Simulation summary

formula  symmetry  system  method  remark  calculated gap between the highest occupied and lowest unoccupied levels [eV]
spinel MgRh2O4  Fd-3m  Au substituting for Mg, 1 in 8  B3LYP  doubtful: the step to a band edge, which was taken from another method's bands, may not hold here  0.724